Computed values

ZrTi3As2 (space group I4mm, no. 107) | DFT-r2SCAN | ρel-ph (T = 300 K, lowest-resistivity direction): 17.98 uOhm cm
YInTe2 (space group R-3m, no. 166) | rev-vdW-DF2 | cell volume per atom: 33.4 Å3/atom
Li3AuN4 (space group P-3m1) | r2SCAN, harmonic | lowest zone-center optical phonon frequency from r2SCAN (imaginary modes shown as negative): 51 cm^-1 | r2SCAN wavenumber of the highest optical mode at Γ excluding the non-analytical term: 1974 cm^-1 | r2SCAN frequency of the softest cell-doubling mode (imaginary shown as negative): 22 cm^-1 | largest-magnitude imaginary frequency in the r2SCAN phonon spectrum (shown as negative, 0 if none): 0 cm^-1 | highest phonon frequency calculated with r2SCAN: 1974 cm^-1 | avg. phonon freq. (DFT, r2SCAN): 413 cm^-1
K3NaF4 (space group Pm-3m, no. 221) | DFT-r2SCAN | cell volume per atom: 17.5 Å3/atom